DFT results

melt-quenched amorphous InGaZnO4 (quench rate 3 K/ps), In atom (neighbours O at 2.11, 2.12, 2.18 and 2.47 Å; H at 1.76 Å; nearest metal Zn at 3.30 Å; 1.76 Å from the defect) at an O vacancy holding two H (charge 0; as two H on metals; the missing O was bonded to 1 In, 1 Ga and 2 Zn; nearest metals Ga at 1.9 Å, Zn at 2.2 Å, In at 2.4 Å, Zn at 2.5 Å and Ga at 3.5 Å) / LAK on r2SCAN geometries (remark: such values missed their lab check, which had only other elements; a learned potential made the glass) / quadrupole coupling C_Q of ¹¹⁵In 397 MHz / field-gradient asymmetry η 0.26